With PBEsol, we obtain for V5Cr4 (No. 139) a computed band gap Eg of 0.00 eV. With GFN1-xTB (tight binding), we obtain for W3Se4STe (No. 8) (remark: doubtful: it relaxed to a cell whose proportions differ from the given one's by over 8%) a volume per atom of 18.5 A^3/atom. Calculations on Al2CsAgO4 (P-6m2) with PBEsol yield an E_form of -1.91 eV atom⁻¹. With MACE-MPA-0 (machine-learned potential), we obtain for PtAuS2 (P2/m) a volume per atom of 20.1 A^3/atom. With BEEF-vdW, we obtain for beta-cesium lead bromide a computed lowest direct bandgap of 2.039 eV. Calculations on LiVRhTl (F-43m) (on the lattice of LiTaRhTl) with HSE06 yield a computed band gap Eg of 0.90 eV. With HSE06+BSE, we obtain for La2FeRhO6 (No. 148) (remark: doubtful) an exciton binding energy (lowest direct state) of 0.358 eV. Calculations on TaCu2Al5 (I4/mmm) (at 6 GPa) with r²SCAN yield a lattice constant a of 3.872 Å, a length of lattice vector c of 14.70 Å, a mass per unit volume of 6.674 g/cm³, a ⟨dNN⟩ of 2.574 Å and a mean Cu-site bond distance (CN = 12) of 2.605 Å. With r²SCAN, we obtain for Sr4Al2C (No. 141) (at the lattice parameters of Sr4In2C) a ⟨dNN⟩ of 2.803 Å and a mean Al-site bond distance (CN = 12) of 3.728 Å. With LDA, we obtain for ScPS4 (scandium thiophosphate) (No. 2) a me* of 0.95 m_e. Calculations on Zr3Pt4As4 (I-42m) (on the lattice of Zr3Pt4Sb4) with PBEsol yield an incompressibility of 71 GPa. Calculations on Fe2Ga2S5 (No. 164) with rVV10 (remark: not the ground state) yield a volume per atom of 19.3 A^3/atom. With MACE-MPA-0 (machine-learned potential), we obtain for AlSc2InN4 (No. 10) an isotropic shear modulus μ (Hill approximation) of 124.3 GPa, a Young's modulus (Voigt–Reuss–Hill average) of 311.1 GPa, a Poisson's ratio (Hill) of 0.251, a longitudinal acoustic velocity (polycrystalline average) of 8.314 km/s, an aggregate shear-wave velocity VS of 4.794 km/s and a Debye temperature from elastic wave velocities of 711.7 K. With HSE06+D3, we obtain for C6H5BrN2 (No. 2) (pressure: 4 GPa) a mass per unit volume of 2.194 g/cm³, a ⟨dNN⟩ of 1.180 Å, a shortest center-to-vertex distance in the Br coordination polyhedron of 2.111 Å, a distance from Br to its farthest first-shell neighbor of 2.111 Å and a (V − V0)/V0 of -20.01 %. With HSE06, we obtain for Ba3ZrHf2O9 (No. 123) (pressure: 3 GPa) a computed lowest direct bandgap of 5.120 eV. With MACE-MPA-0 (machine-learned potential), we obtain for Ru2Co3Si10 (No. 166) a lowest zone-centre optic mode frequency (negative when imaginary) of 56.29 1/cm. With r²SCAN, we obtain for TiNbSb (No. 129) a volume per atom of 18.7 A^3/atom. With PBEsol, we obtain for SnMn3STe3 (No. 156) a computed band gap Eg of 0.00 eV. Calculations on TiAgCo2 (No. 123) with mBEEF (remark: doubtful: it relaxed to a cell whose proportions differ from the given one's by over 8%) yield a net magnetic moment μ of 0.41 Bohr magnetons per atom. Calculations on ScFeC2 (Amm2) with HSE06 (remark: doubtful: it includes the strain energy of another functional's geometry) yield an E_form of -0.13 eV atom⁻¹. With PET-OMat-S (machine-learned potential), we obtain for Co2Cu5 (No. 166) a lowest zone-centre optic mode frequency (negative when imaginary) of 49.38 1/cm. With SevenNet-l3i5 (machine-learned potential), we obtain for Co4ZnSi3 (No. 146) a lowest zone-centre optic mode frequency (negative when imaginary) of 145.8 1/cm. With evGW0@r2SCAN, we obtain for SbN9 (No. 148) a computed lowest direct bandgap of 5.295 eV and a median energy of optical transitions of 8.298 eV. With optPBE-vdW, we obtain for PdPtBi2O8 (No. 10) a computed band gap Eg of 0.00 eV.